According to r²SCAN molecular dynamics, one impact of a neutral 25 eV Xe atom on clean Mo(110) (incident along the normal, on a line that passes 0.87 Å from Mo at the top and 0.84 Å from Mo 2.1 Å below the top, slab at 0 K) (remark: one trajectory, not a mean) has a maximum depth d_max of Xe below the topmost host atom (negative above it) of -0.96 Å, a closest approach d_min of the incident particle to any Mo atom of 1.92 Å and an energy of the most energetic Mo recoil in the target of 11.58 eV.

At the r²SCAN molecular dynamics level, the recoil ejection of SiF2(NH2)(NH3) from the surface of reconstructed amorphous Si3N4 with NH2 and NH, plus 6.9 HF per nm² (kick along the outward normal to the group fragment of 1 Si, 2 F, 2 N and 5 H as a whole, which has 1 Si-N bond to the surface and whose Si lies 1.24 Å below the highest atom, 1.16 nm² cell at 0 K, one trajectory after a recoil of 7.98 eV, the departing fragment being the kicked atoms with any ligands that hung on them, less any that have broken away) (remark: may be off, as the trajectory didn't conserve energy well; a learned potential made the glass) shows a force pulling the departing fragment back at t = 379.7 fs of 0.05 eV/Å.

At the r²SCAN with HSE06 band edges level, Sn on Mg's site in MgZn3Se4 (space group P-43m) (an ordered alloy) (remark: such peaks were too low in GaN) shows a luminescence band maximum for radiative capture of a hole by the defect with charge +1 of 0.85 eV.

According to r²SCAN on r²SCAN+rVV10 geometries, a surface Hf atom (bonded to 3 O and 4 F, and to O of the adsorbate; 2.1 Å below the adsorbate-free surface's top heavy atom) beside intact adsorbed CoCp(CO)2 on F-terminated m-HfO2(-111) (18.3 F nm⁻²) (coverage 0.76 per nm²) (remark: the surface is metastable, as it has a lower form; a bond of the surface opens) has an atoms-in-molecules (AIM) charge on Hf in the ground state of 2.72 e.